{"formula": "(110) surface of silicon with every outermost atom terminated by a single fluorine atom", "case": "etch step (*Si)(*SiF)2SiF + F2(g) → (*Si)(*SiF)SiF2 + *SiF2 (F2 breaking the Si-Si chain bond), 1.25 nm² cell", "xc": "RPBE//r2SCAN+rVV10", "remark": "not checked against measurements; the molecule's second half may instead land elsewhere or escape", "reaction energy from separated reactants to product [eV]": -5.55}
{"formula": "β-Si3N4", "sg": "P6_3/m, No. 176", "case": "tantalum interstitial (Ta_i), net spin 2 μB at charge +3 and 3 μB at charge +2", "xc": "HISS", "remark": "such barriers missed their lab check, and real ones can be far lower", "classical hole trapping barrier from configuration-coordinate potential energy curves, defect charge +2 before capture [eV]": 0.21, "Marcus barrier for valence-band hole capture by the +2 charge state [eV]": 0.21}
{"formula": "niobium silicide NbSi2", "sg": "P6_222, No. 180", "case": "scandium diffusion by exchange with a vacancy, on Nb's site, paired with a vacancy of Nb", "xc": "optB86b-vdW on r2SCAN geometries", "remark": "the same calculation in r2SCAN missed its lab check; an upper bound", "E_a for diffusion at constant c_v [eV]": 4.73}
{"formula": "monoclinic HfO2", "sg": "P2_1/c, No. 14", "case": "barium substitutional on hafnium adjacent to a lithium interstitial (Ba_Hf–Li_i), charge -1, atom: O with 1 Li at 1.89 Å, 2 Hf at 1.95 to 2.06 Å and 1 Ba at 2.40 Å, 1.9 Å from the defect", "xc": "r2SCAN ΔSCF", "remark": "such values missed their lab check", "O 1s core-level shift relative to the same site in the perfect crystal [eV]": -0.48, "O 1s core-level binding energy shift relative to the average over O sites in the perfect crystal [eV]": -0.73, "initial-state O 1s binding-energy shift with respect to the corresponding site in the pristine crystal [eV]": -0.58, "core-hole screening component of the oxygen 1s XPS chemical shift vs. the same crystallographic site in the defect-free crystal [eV]": 0.10}
{"formula": "amorphous multicomponent oxide with In, Ga and Zn cations in a mole ratio of 5:1:6", "case": "O atom (bonded to 3 In; 2.87 Å from the defect) at an O vacancy (charge +2; the missing O was bonded to 3 In and 1 Ga; nearest metals In at 2.4 Å, In at 2.5 Å, Ga at 2.6 Å, In at 2.8 Å and Zn at 3.4 Å)", "xc": "r2SCAN", "remark": "not checked against measurements; a learned potential made the glass; without the cell's charged background, about 0.2 eV higher per unit of positive charge; with the core hole its sign may differ", "initial-state O 1s binding energy relative to the average for oxygen in the defect-free film [eV]": -0.22, "initial-state ΔBE(O 1s) vs. the same atom without the defect [eV]": 0.40}
{"formula": "Ru2Al3", "sg": "I4/mmm", "case": "Ir on Al's site, the lowest of the inequivalent sites", "xc": "RPBE on r2SCAN geometries", "remark": "not checked against measurements", "Ir impurity formation energy, referenced to bulk Ir and bulk Al [eV]": 1.86}
{"formula": "amorphous ZrF4", "case": "reaction Zr(NMe2)2* + F* + Ga(NMe2)3(g) → Zr(NMe2)3* + GaF(NMe2)2(g) at a top Zr atom (originally bonded to 6 F), 1.39 nm² cell", "xc": "ωB97M-V//r2SCAN+rVV10", "remark": "not checked against measurements; a state may be metastable; one site of one small amorphous model", "ΔE_uptake of the ligand [eV]": 0.60}
{"formula": "(001)-oriented polar orthorhombic Hf0.5Zr0.5O2 (space group Pca2_1) between short-circuited titanium-terminated TiN(111) electrodes", "case": "8 cation planes thick, ordered alloy, rock-salt TiN strained to fit the film, abrupt single-domain model, polarization counted from cubic fluorite, with 1/2 O added for each outermost cation at its top interface, polarized toward the top interface", "xc": "TASK on r2SCAN+rVV10 geometries", "remark": "not checked against measurements", "E_⊥ in the film (normal to the film plane, negative if opposing P) [MV/cm]": -3.1}
{"formula": "Sn_6 on ML 1T-SnS2", "case": "lowest form found, unreacted with the surface", "xc": "r2SCAN+rVV10", "remark": "this method missed its lab check", "E_b/n relative to isolated adatoms (positive = attractive) [eV]": 0.49, "detachment energy of one atom to an isolated adatom [eV]": 0.92, "E_b/n relative to isolated gas-phase atoms (positive = bound) [eV]": 2.81, "dissociation energy into adsorbed 4-atom and 2-atom clusters [eV]": 1.01, "dissociation energy into adsorbed 3-atom and 3-atom clusters [eV]": 1.27}
{"formula": "CuAl2", "sg": "I4/mcm", "case": "randomly placed interstitial F atoms, 6.2 per 100 lattice sites", "xc": "r2SCAN on PBEsol geometries", "density of states at the Fermi level [states/(eV atom)]": 0.30}
{"formula": "clean (111) surface of Pt", "case": "reaction SiHMe3 → SiMe3* + H* (dissociative adsorption), 1.07 nm² cell", "xc": "rev-vdW-DF2//r2SCAN+rVV10", "remark": "not checked against measurements; its electronic state is in doubt", "reaction energy relative to the separated reactants [eV]": -1.91, "E_rxn at the most stable site found (product vs. separated reactants) [eV]": -2.01}
{"formula": "alpha-TeO2", "sg": "P4_12_12, No. 92", "case": "selenium substitutional on oxygen (Se_O), with the pure elements as reservoirs", "xc": "HSE06", "remark": "not converged with the cell's size; not checked against measurements", "E_form at the VBM (q = +4) [eV]": -2.02}